* hexagonal GaN in P63mc, #186, Ti replacing Ga at a mixed edge–screw threading dislocation with an a+c Burgers vector, 1/3⟨11-23⟩(1-100) slip system, dislocation line along [0001], lowest-energy core configuration found, 1 defect per 10.4 Å of dislocation length: HSE06 on r2SCAN geometries (remark: not checked against measurements) most stable charge state at the dislocation core with the Fermi level at mid-gap 1 e, most stable charge state in the bulk with the Fermi level at mid-gap 1 e, charge transition level ε(+1/-1) at the dislocation core, relative to the bulk VBM 2.40 eV, bulk defect level (+1/0) above E_v 2.94 eV